{"compound": "uncovered Mo(110) vs. NH2/NH-terminated amorphous Si3N4 (4.3 and 4.3 per nm² respectively)", "system": "initial uptake of Mo(CO)6 after the inhibitor (dimethylamino)trimethylsilane (100 Pa; a full layer wherever it stays), gas-phase precursor at a pressure of 10 Pa", "method": "transition-state theory on optB88-vdW//r²SCAN+rVV10 (no better than guessing on published processes)", "remark": "r2SCAN+rVV10 missed its lab check on sticking probabilities; first steps on ideal surfaces, not a film's selectivity; one patch of a glass that a learned potential made; the slab has a lower form; this approach missed its lab check on selectivity; uptake on Mo(110) is rough", "log10 of the ratio of the uptake rate on Mo(110) to that on Si3N4 at 150 °C": -0.2, "log10 of the ratio of the uptake rate on Mo(110) to that on Si3N4 at 250 °C": -0.4, "log10 of the ratio of the uptake rate on Mo(110) to that on Si3N4 at 350 °C": -0.6}
{"compound": "silicon-I", "system": "interstitial Fe atom, charge +1, spin 3/2, about C3v symmetry, nucleus: Si with 4 Si at 2.33 to 2.39 Å and 1 Fe at 2.47 Å, 2.47 Å from the atom with the most spin", "method": "DD-PBE0 on HSE06 geometries", "local spin population from Voronoi analysis [electrons]": 0.029}
{"compound": "alpha-titanium silicon carbide", "system": "J ∥ [-12-10] on (10-10), single crystal, Fuchs-Sondheimer-type diffuse surfaces with p = 0", "method": "r²SCAN + a Boltzmann size-effect model", "remark": "not checked against measurements; its bulk resistivity comes from a calculation that missed its lab check", "line resistivity at 295 K (5 nm CD, aspect ratio 1) [μΩ-cm]": 44.3, "line resistivity at 295 K (10 nm CD, aspect ratio 1) [μΩ-cm]": 30.5, "line resistivity at 295 K (20 nm CD, aspect ratio 1) [μΩ-cm]": 23.6}
{"compound": "gold", "space_group": "Fm-3m", "system": "freestanding (111) thin film (t = 1.43 nm), 6 monolayers", "method": "PBEsol on rescaled r²SCAN geometries", "remark": "this method missed its lab check on elements' work functions", "work function [eV]": 5.31}
{"compound": "a-MoO3 with 4.1 OH/nm² (Mo native oxide model)", "system": "tetraisopropoxohafnium adsorbed, 10 Pa gas pressure, 1.46 nm² cell", "method": "transition-state theory on r²SCAN+rVV10", "remark": "not checked against measurements; includes a rearrangement of the surface; one patch of a glass that a learned potential made", "log10 of the equilibrium fractional coverage by the intact molecule at 250 °C, ignoring reactions": -0.1}
{"compound": "bare Ru(0001)", "system": "surface Ru atom (bonded to 9 Ru, and to O of the adsorbate; level with the adsorbate-free surface's top heavy atom; one of 2 alike) beside intact adsorbed benzaldehyde, coverage 0.99 per nm²", "method": "r²SCAN+rVV10", "lower end of the Ru–Ru bond-length range [Å]": 2.58, "longest Ru–Ru bond length [Å]": 2.77, "Ru–O(ads) bond length [Å]": 2.40}
{"compound": "SiH4 adsorbed on Si-terminated ZrSi2(021) (axes c < a < b)", "method": "r²SCAN+rVV10//rev-vdW-DF2", "remark": "the same calculation in rev-vdW-DF2 missed its lab check", "adsorption energy ΔE_ads (exothermic negative) [eV]": -0.35}
{"compound": "Au vacancy on the Al/Au-terminated (10-1) surface of P21/m AuAl", "system": "ideally cut slab, termination of lowest surface energy, bulk cell with β = 92°", "method": "RPBE", "remark": "not checked against measurements; this ideal face wouldn't be stable in equilibrium", "effective formation energy, measured from the perfectly stoichiometric bulk crystal at 300 °C [eV]": 0.49}
{"compound": "BHOC(CH3)(CHC(CH3)(O))(a) → BOC(CH3)(CHC(CH3)(O))(a) + H(a) on nickel(111)", "method": "harmonic transition-state theory on r²SCAN+rVV10//rev-vdW-DF2", "remark": "the same calculation in rev-vdW-DF2 missed its lab check on barriers", "lg(k_fwd/s⁻¹) at 200 °C": 11.3, "lg(k_fwd/s⁻¹) at 300 °C": 11.8, "lg(k_fwd/s⁻¹) at 400 °C": 12.1, "log10 of the site-normalized backward rate constant in s⁻¹ at unit coverages, 300 °C": 11.1}
{"compound": "nickel monoaluminide", "space_group": "Pm-3m", "system": "(2 2 -1)-oriented surface, miscut from (110), not reconstructed, second most favorable edge in PBEsol at the middle of the chemical potential range, most undercoordinated atom Ni with 7 neighbors, 0.5 Al atoms per period short of the bulk-plus-terrace count", "method": "r²SCAN+rVV10 on rescaled PBEsol geometries", "remark": "not checked against measurements", "surface energy per unit area (chemical potentials midway between the pure elements' limits) [J m⁻²]": 2.56}
{"compound": "the reaction MoCl5* + H* → MoCl4* + HCl* on Si-terminated hexagonal MoSi2(10-11)", "method": "rev-vdW-DF2", "remark": "this method puts whole depositions too far uphill; the surface itself rearranges", "energy change of the surface reaction, each species adsorbed on its own [eV]": 0.91}
{"compound": "gas-phase reaction AlEt3 + NH3 → AlEt2(NH2) + C2H6", "method": "PBE0-D3(BJ)", "remark": "not checked against measurements", "ΔH_298K for the reaction [kJ mol⁻¹]": -105.3, "entropy of reaction at 298 K and 1 bar [J/(mol K)]": -5}
{"compound": "dehydrated a-SiO2 (1.4 free OH nm⁻², strained and exposed Si)", "system": "(tert-butyl)phosphine adsorbed, simulation cell cross-section 1.45 nm²", "method": "transition-state theory on r²SCAN+rVV10", "remark": "not checked against measurements; one patch of a glass that a learned potential made; the slab has a lower form", "Arrhenius parameter E_a of molecular desorption at 250 °C [eV]": 1.14, "log10 of the frequency factor for molecular desorption in s⁻¹ at 250 °C": 17.4, "log10 of the molecular desorption rate constant in s⁻¹ at 150 °C": 3.9, "log10 of the molecular desorption rate constant in s⁻¹ at 250 °C": 6.5, "log10 of the molecular desorption rate constant in s⁻¹ at 350 °C": 8.2, "log10 of the molecular desorption rate constant in s⁻¹ at 450 °C": 9.4}
{"compound": "rhodium", "space_group": "Fm-3m", "system": "freestanding (111) thin film (t = 1.76 nm), 8-atomic-layer film with current flowing along [10-1] at 300 K", "method": "PBEsol + non-self-consistent spin-orbit coupling on rescaled r²SCAN geometries", "remark": "not checked against measurements; the relaxation wasn't fully converged; functionals differ widely on its moments", "Sharvin conductance per unit width [G₀/nm]": 40.0, "area-normalized ballistic conductance [×10¹⁵ S/m²]": 1.78, "per-area ballistic conductance ratio (G/A)/(G/A)_bulk": 0.777, "bulk-normalized conductivity (CRTA, same τ as bulk)": 0.632}
{"compound": "the aqueous cleavage of the Si-Si bond of Si(SiH3)2F-SiH3 (a cluster model of silicon) by water", "system": "3 further explicit waters, in pure water, an alternative to the lowest path found, associative path", "method": "ωB97M-V/SMD//B3LYP-D4", "remark": "this method missed its lab check", "Δ‡G at 25 °C (greatest increase from the reactants or any preceding local minimum) [kJ mol⁻¹]": 107.3}
{"compound": "MoNCl2* dissociation to MoNCl* and Cl* on the Mo/N termination of β-Mo2N(001)", "method": "harmonic transition-state theory on optB88-vdW//rev-vdW-DF2", "remark": "the same calculation in rev-vdW-DF2 missed its lab check on barriers", "lg(k_fwd/s⁻¹) at 200 °C": 8.9, "lg(k_fwd/s⁻¹) at 300 °C": 9.6, "lg(k_fwd/s⁻¹) at 400 °C": 10.1, "log10 of the site-normalized backward rate constant in s⁻¹ at unit coverages, 300 °C": 7.4}
{"compound": "SiC", "space_group": "P63mc", "system": "Ge on C's site at the double Shockley stacking fault (6,2) on (0001), 4H polytype, Zhdanov numbers counted towards the Si face, charge 0", "method": "HSE06 on r²SCAN geometries (VASP)", "remark": "not checked against measurements", "E_seg (site nearest the SF plane vs. bulk k site, negative = bound) [eV]": 0.020, "minimum segregation energy over sites near the fault (with respect to the cubic site in the bulk, negative for attraction) [eV]": 0.010}
{"compound": "W", "space_group": "Im-3m", "system": "jump of one solute Pt atom into a neighboring W vacancy, 2.74 Å jump with fractional vector 0.5, 0.5, 0.5", "method": "RPBE", "remark": "not checked against measurements", "migration barrier [eV]": 0.82}
{"compound": "the reaction IrF* → Ir* + F* on Ir(211)", "method": "harmonic transition-state theory on r²SCAN+rVV10//rev-vdW-DF2", "remark": "the same calculation in rev-vdW-DF2 missed its lab check on barriers", "lg(k_fwd/s⁻¹) at 200 °C": 3.8, "lg(k_fwd/s⁻¹) at 300 °C": 5.4, "lg(k_fwd/s⁻¹) at 400 °C": 6.4, "log10 of the site-normalized backward rate constant in s⁻¹ at unit coverages, 300 °C": 8.7}
{"compound": "low-density amorphous InGaZnO4 (5.53 g/cm³)", "system": "O atom (neighbours Ga at 1.86 Å (which has 4 O), In at 2.20 Å (6 O), In at 2.22 Å (5 O), In at 2.29 Å (5 O)), non-defective cell, melt-quench realization 1, spectrum broadened by 1 eV, photon energies calibrated using the experimental ZnO peak", "method": "LAK with a full core hole on r²SCAN geometries", "remark": "such values missed their lab check; a learned potential made the glass", "O K-edge XANES onset energy at σ = 0.25 Mb [eV]": 531.88, "spectral centroid E_c of the oxygen K-edge absorption in the range 528 to 548 eV [eV]": 538.52, "energy of the 1st of 3 peaks in the oxygen K-edge X-ray absorption spectrum [eV]": 533.4, "energy of the 2nd of 3 peaks in the O K-edge XANES [eV]": 537.5, "energy of the 3rd of 3 peaks in the O K-edge XAS spectrum [eV]": 539.8}
{"compound": "non-crystalline RuO2 skin on Ru(0001) carrying 3.8 OH groups per nm² (native oxide of ruthenium, modelled)", "system": "reaction Ru(tmm)(CO)3 → Ru(tmm)(CO)2* + CO* (and then CO leaves to the gas; Ru(tmm)(CO)3 = tricarbonyl(trimethylenemethane)ruthenium), simulation cell cross-section 1.57 nm²", "method": "RPBE//r²SCAN+rVV10", "remark": "not checked against measurements; its electronic state is in doubt; one patch of a glass that a learned potential made", "adsorbed-product state energy with respect to the isolated reactants (with annealing of the surface) [eV]": 1.49, "net reaction energy with reactants and products at infinite separation and the surface annealed [eV]": 2.00, "desorption energy of the gaseous by-product [eV]": 0.51}
{"compound": "RuAl(110) (clean surface)", "system": "O atom (bonded to N) of intact adsorbed NO, adsorbed at an areal density of 1.00/nm²", "method": "PBEsol ΔSCF on r²SCAN+rVV10 geometries", "remark": "not checked against measurements; at best metastable, as a reacted form is lower", "ΔBE(O 1s) vs. O bonded to 2 H in gas-phase H2O, after adding the work function Φ of the adsorbate-free surface [eV]": -2.75}
{"compound": "hexafluoroacetylacetone (enol) adsorbed on amorphous Si3N4 with 4.3 NH2 and 4.3 NH per nm²", "system": "coverage 0.86 per nm², reacted: split into C5HO2F6 (unbound) and H (on N), 1 O-H bond opened", "method": "rev-vdW-DF2//r²SCAN+rVV10", "remark": "not checked against measurements; one small patch, and a learned potential made the glass; the surface is metastable, as it has a lower form; other products may be lower", "reactive chemisorption energy, gas-phase reference (negative = exothermic) [eV]": -1.33}
{"compound": "amorphous HfO2 with 6.7×10¹⁴ OH/cm²", "system": "methoxo(methyl)bis(methylcyclopentadienyl)hafnium adsorbed on a full inhibitor layer of trimethoxy(propyl)silane (bound by Si(nPr)(OMe)3 + H* → SiC5H13O2* + CH4O; 2.5 per nm²), 10 Pa gas pressure, 1.19 nm² cell", "method": "transition-state theory on ωB97M-V//r²SCAN+rVV10", "remark": "not checked against measurements; one patch of a glass that a learned potential made; with estimated vibrations", "log10 of the equilibrium fractional coverage by the intact molecule at 250 °C, ignoring reactions": -6.3}